DFT results

According to DD-PBE0 on HSE06 geometries, the Ti-O pair (Ti_Hf–O_i) in ferroelectric orthorhombic hafnium oxide (defect charge +1, electron spin 1/2, point symmetry ~C1) (remark: this charge is never the stable one; the electron may be partly the host's own) has a summed spin population Σρ(Hf) of 0.00 electrons, a summed spin population Σρ(O) of 1.01 electrons and a summed spin population Σρ(Ti) of -0.01 electrons.